{"compound": "reaction Ru(PhEt)(chd)* → Ru(chd)* + PhEt* on Ru(0001) precovered with 1.3 PhEt per nm²", "system": "1.59 nm² cell, PhEt: ethylbenzene, chd: 1,3-cyclohexadiene", "method": "RPBE//rev-vdW-DF2", "remark": "the clean surface's value is doubtful; the saddle is mainly another motion than the bond's breaking", "ETS(covered) − ETS(clean), both relative to the gas phase [eV]": 0.61}